formula	space group	system	expt.	method	remark	result
HfZr$_{2}$TaS$_{8}$	C2/m, no. 12	-	-	rev-vdW-DF2	-	electronic DOS in a window of about ±0.4 eV centered on the Fermi energy 0.296 states/eV per atom
SrCa$_{2}$Cu$_{2}$	Cc, no. 9	neutral Cu-on-Ca antisite defect (CuCa) (3-fold site), 30-atom cell	-	r²SCAN	-	electronic DOS in a window of about ±0.4 eV centered on the Fermi energy 0.610 states/eV per atom
Pd$_{2}$Ni	-	(001)-oriented film, about 12 Å thick ({110} on the underlying cubic axes), with Rh for the outermost Pd	-	GGA-PBEsol	-	avg. NN distance r$_{NN}$ 2.564 Å; z$_{max}$ − z$_{min}$ of the atomic positions 10.58 Å; separation between a replacement atom and the closest atom in the rest of the thin film 2.534 Å
Ca$_{2}$Pd$_{6}$Sb$_{3}$	P$\bar{6}$2m, no. 189	(10$\bar{1}$0) surface plane, 6.6 Å film	-	GGA-PBEsol	-	electronic DOS in a window of about ±0.2 eV centered on the Fermi energy 0.678 states/eV per atom
Ca$_{3}$Pd$_{2}$Au$_{7}$	C2/m, no. 12	(100) surface plane, 13.5 Å film	-	r²SCAN	-	electronic DOS in a window of about ±0.2 eV centered on the Fermi energy 0.365 states/eV per atom
Ru2Ni3Cu2	R3m	-	-	r²SCAN	doubtful	ΔE$_{f}$ 0.14 eV atom⁻¹
Y$_{5}$HfN$_{6}$	C2/m, no. 12	(010) surface plane, 5.1 Å film	-	r²SCAN	-	calculated energy gap 0.00 eV
La$_{5}$Ir$_{2}$O$_{12}$	C2/m, no. 12	Mn substituting for Ir (MnIr), 1 in 4	-	r²SCAN	doubtful: the cells may be in different spin or electronic states, so their differences needn't come from the stated change	energy of substitution -4.00 eV
chalcopyrite CdSnAs$_{2}$	I$\bar{4}$2d, no. 122	Ru substituting for Cd (RuCd), 1 in 8	undoped CdSnAs2 (chalcopyrite, I-42d): band gap 0.26 eV (0 K)	HSE06	-	calculated largest spacing between adjacent energy levels near the Fermi level 0.276 eV; calculated energy of the lowest unoccupied state relative to the highest occupied state 0.000 eV
Ag$_{2}$BiO$_{3}$	Pnn2, no. 34	Hg substituting for Ag (HgAg) (3-fold site), 1 in 8	-	GGA-PBEsol	-	lattice constant a 6.056 Å; unit cell dimension b 6.238 Å; lattice constant c 9.750 Å; per-atom volume change ΔV/V$_{0}$ 2.304 %
La$_{5}$InSe$_{4}$	I4/m, no. 87	-	-	GGA-PBEsol	-	calculated energy gap 0.00 eV
HfSn$_{3}$S$_{4}$Se$_{4}$	Cm, no. 8	-	-	MACE-MPA-0+D3(BJ) (machine-learned potential)	-	bulk elastic modulus 36 GPa
Co$_{2}$Pt$_{2}$Cu	Imm2, no. 44	(110) surface plane, 6.4 Å film	-	r²SCAN	-	magnetic moment per atom 0.95 μ_B/atom
Ni3Bi2Te2	C2/m	-	-	GGA-PBEsol	-	bulk elastic modulus 89 GPa
Cd$_{3}$ZnSSe$_{3}$	P3m1, no. 156	Bi substituting for Se (BiSe) (site 2 of 3), 1 in 12	-	TASK	doubtful: the moment doesn't fit the electron count, so bands are partly filled on this k-mesh	total spin moment m$_{s}$ of the cell 0.778 μ_B; max. atomic spin moment m$_{s}$ 0.203 μ_B
Hf$_{2}$FePtSb$_{2}$	I$\bar{4}$2d, no. 122	(110) surface plane, 10.9 Å film	-	r²SCAN	-	ionization potential (IP) 4.08 eV